We ran r2SCAN+U on V2P3O10 (P21/m) and found that its bulk/shear modulus ratio is 2.07, its speed of longitudinal sound waves is 7.75 km/s, its transverse wave speed cT is 4.20 km/s, its average elastic wave velocity vm is 4.69 km/s, its Debye temperature (ΘD) is 616 K and its amorphous limit of the lattice thermal conductivity is 1.7 W/(m·K).